## V3Al (P4/mmm), Ta substituting for V (9-fold site), 8.33% Ta
r2SCAN meta-GGA results
electronic density of states near the Fermi level (within about 0.4 eV): 0.776 states/eV per atom

## ZrMn2CSi (Cmcm), N-on-C substitution (N_C), 1/6 substitution
HSE06 hybrid DFT results
electronic density of states near the Fermi level (within about 0.4 eV): 0.379 states/eV per atom
spin polarisation of the electronic states near the Fermi level: 17.30 %
net spin magnetic moment per cell: 27.42 μ_B
largest on-site spin moment: 2.530 μ_B

## Ni3PtB2 (Fmm2)
r2SCAN meta-GGA results
electronic density of states near the Fermi level (within about 0.4 eV): 0.575 states/eV per atom

## CoAlSi (F-43m), neutral Co-on-Al antisite, 24-atom cell
HISS results
electronic density of states near the Fermi level (within about 0.4 eV): 0.339 states/eV per atom

## CrTiAs (P-62m), P-on-As substitution (P_As) (next to 6 Cr and 3 Ti), 1/9 substitution
r2SCAN meta-GGA results
electronic density of states near the Fermi level (within about 0.4 eV): 0.687 states/eV per atom

## ditungsten boride (I4/mcm), Pb-on-W substitution (Pb_W), 25% Pb-doped
AM05 results
electronic density of states near the Fermi level (within about 0.4 eV): 0.473 states/eV per atom

## Pd10CaBa (Pmmm)
r2SCAN meta-GGA results
electronic density of states near the Fermi level (within about 0.4 eV): 0.823 states/eV per atom

## CrBa3N3 (P63/m), B-on-N substitution (B_N), 1/12 substitution
r2SCAN meta-GGA results
electronic density of states near the Fermi level (within about 0.4 eV): 0.209 states/eV per atom
spin polarisation of the electronic states near the Fermi level: -2.91 %
net spin magnetic moment per cell: 1.974 μ_B
largest on-site spin moment: 0.128 μ_B

## Zn9Zr2Y (R-3m)
GGA-PBEsol results
electronic density of states near the Fermi level (within about 0.4 eV): 0.668 states/eV per atom
polycrystalline shear modulus in the Voigt-Reuss-Hill approximation: 53.72 GPa
VRH-averaged elastic modulus E: 137.7 GPa
elastic tensor component C11: 169.2 GPa
elastic tensor component C12: 72.02 GPa
elastic tensor component C13: 70.81 GPa

## Zn2Ir4ZrHf (P4/mmm), Sc-on-Zr substitution (Sc_Zr), 1/4 substitution
GGA-PBEsol results
remark: doubtful
electronic density of states near the Fermi level (within about 0.4 eV): 0.176 states/eV per atom

## YCaSeS (R3m), neutral missing Se atom (v_Se), supercell size: 28 atoms
HSE06 hybrid DFT results
electronic density of states near the Fermi level (within about 0.4 eV): 0.326 states/eV per atom

## Ag3CuV6 (Amm2)
r2SCAN meta-GGA results
electronic density of states near the Fermi level (within about 0.4 eV): 0.796 states/eV per atom
enthalpy of mixing ΔH_mix from the I4/mmm end members V3Cu2 and V3Ag2: 30.68 meV/atom

## Hf2BTe (R-3m), neutral Te-on-B antisite, 28-atom cell
r2SCAN meta-GGA results
electronic density of states near the Fermi level (within about 0.4 eV): 0.316 states/eV per atom

## ZrSc12Mg3 (P4/mmm), Hf-on-Sc substitution (Hf_Sc) (site 2 of 5), 1/24 substitution
r2SCAN meta-GGA results
electronic density of states near the Fermi level (within about 0.4 eV): 1.445 states/eV per atom

## NbTi2Si2C5 (P3m1), Sb substituting for Si (site 1 of 2), 1 in 8
WC results
electronic density of states near the Fermi level (within about 0.4 eV): 0.338 states/eV per atom

## Ti2Ba2O5 (P4/mmm)
r2SCAN meta-GGA results
electronic density of states near the Fermi level (within about 0.4 eV): 0.371 states/eV per atom

## Ga2Ni2RuFeMn2 (P-4m2)
DFT-LDA results
electronic density of states near the Fermi level (within about 0.4 eV): 0.781 states/eV per atom
spin polarisation of the electronic states near the Fermi level: 37.30 %
largest on-site spin moment: 2.757 μ_B
E_MAE (easy axis > 0): 0.002 meV/atom
volumetric magnetocrystalline anisotropy Kmc (positive for easy axis, negative for easy plane): 0.034 MJ/m³
orbital moment m_orb of the most strongly magnetic element: 0.029 μ_B

## Cu2SnGeO6 (Pmm2)
r²SCAN+D3(BJ) results
electronic density of states near the Fermi level (within about 0.4 eV): 0.360 states/eV per atom

## Nb5TaAs2P4 (Cm), neutral missing As atom (v_As) (site 1 of 2), supercell size: 36 atoms
HSE06 hybrid DFT results
electronic density of states near the Fermi level (within about 0.4 eV): 0.251 states/eV per atom

## A15 SnTa3, Bi-on-Ta substitution (Bi_Ta), 1/24 substitution
r²SCAN+SOC results
electronic density of states near the Fermi level (within about 0.4 eV): 0.709 states/eV per atom

## discandium carbide (P-3m1)
HSE06 hybrid DFT results
electronic density of states near the Fermi level (within about 0.4 eV): 0.550 states/eV per atom

## Al5GaSrBa4 (P-6m2), neutral missing Al atom (v_Al) (3-fold site), supercell size: 33 atoms
HSE06 hybrid DFT results
electronic density of states near the Fermi level (within about 0.4 eV): 0.537 states/eV per atom

## IrNi3CuAl5 (P4mm), neutral Al-on-Ni antisite (next to 8 Al), 40-atom cell
r²SCAN+rVV10 results
electronic density of states near the Fermi level (within about 0.4 eV): 0.269 states/eV per atom

## ZrHfCTe (P63mc), neutral Te-on-Hf antisite defect (Te_Hf), supercell size: 32 atoms
MS-PBEl results
electronic density of states near the Fermi level (within about 0.4 eV): 0.275 states/eV per atom